Simulation summary

Y6Au5Sn (Cmmm), neutral Sn-on-Au antisite (site 2 of 3), 36-atom cell, from the pure elements / GGA-PBEsol (remark: doubtful) / energy of formation 0.40 eV
cubic Fe4ZnMnO8 (#216), neutral manganese on the iron site, 28-atom cell, from the pure elements / r2SCAN meta-GGA (remark: doubtful) / energy of formation -1.49 eV